Formula & Symmetry & Case & Theory & Result \\
\hline
As1 W1 & Pnma & constrained to the WP lattice & r²SCAN & DOS within ~0.2 eV of EF 0.334 states/eV per atom; Hill-averaged shear modulus GH 137.3 GPa; VRH-averaged elastic modulus E 361.8 GPa; Poisson's ratio (Hill) 0.318; aggregate compressional wave velocity VP 5.898 km/s; transverse sound velocity vt of the polycrystalline aggregate 3.048 km/s \\
W3MoO12 & I4mm & +2.4% uniaxial strain along [100] & HSE & theoretical energy gap 1.41 eV \\